DFT results

formula, space group, case, method, remark, result
Pt2Cu3, P42/m, "Au substituting for Pt, 1 in 12", r2SCAN+SOC, -, electronic DOS in a window of about ±0.4 eV centered on the Fermi energy 0.531 states/eV per atom
LaO4Sc2, "I4_1/amd, tetragonal", "In replacing Sc, substitution level 1/8", HISS, -, electronic DOS in a window of about ±0.4 eV centered on the Fermi energy 0.018 states/eV per atom
As3Ir4La2Sb, "P-4m2, tetragonal", "neutral Sb antisite on the As site (5-fold site), 30-atom host supercell, chemical potentials taken from the elemental phases", DFT (r2SCAN), -, formation enthalpy 0.31 eV
UCuSb2, P4/nmm, "(100) surface, 6.4 Å film", rMS-RPBEl, -, work function 3.81 eV
L21 InPd2Ti, -, "(110)-oriented surface, 11.2-Å-thick slab", PET-OMat-S (machine-learned potential), -, surface formation energy 1.19 J/m^2
AuGaTe3, "P-1, triclinic", "(010)-oriented surface, 12.8-Å-thick slab", DFT (r2SCAN), -, EA 4.57 eV
Pb3SSe2TeZn, "Amm2, orthorhombic", -, PET-OMAD-S (machine-learned potential), doubtful: the cell and its end members may not have kept one structure, energy relative to the composition-weighted average of Pb3ZnSTe3 and Pb3ZnSSe3 in their Amm2 forms 28.86 meV/atom
AgSr4, "R-3m, rhombohedral", "Pd replacing Ag, substitution level 1/7", DFT-PBEsol, -, electronic DOS in a window of about ±0.4 eV centered on the Fermi energy 0.946 states/eV per atom
Ga2NbPt9, "P4/mmm, tetragonal", -, DFT-PBEsol, -, electronic DOS in a window of about ±0.4 eV centered on the Fermi energy 0.446 states/eV per atom
Au6ScZr2, "C2/m, monoclinic", "(010)-oriented surface, 23.0-Å-thick slab", vdW-DF3-opt2, -, electronic DOS in a window of about ±0.2 eV centered on the Fermi energy 0.490 states/eV per atom
Bi2O2Te, "I4/mmm, tetragonal", "Cl replacing Te, substitution level 1/5", mBEEF, doubtful: it includes the strain energy of another functional's geometry, ΔE_sub -1.20 eV
CKNSe, "P2_1/c, monoclinic", -, HSE12, -, computed band gap 5.04 eV